Computed values

At the DFT (PBEsol) level, Sc at the Σ11 (113)[1-10] symmetric tilt grain boundary in fcc Rh (1.19 solute atoms per nm²) (remark: the same calculation in r2SCAN missed its lab check) shows a strongest-binding-site segregation energy, relative to the most stable site in bulk Rh (negative if bound) of -0.27 eV.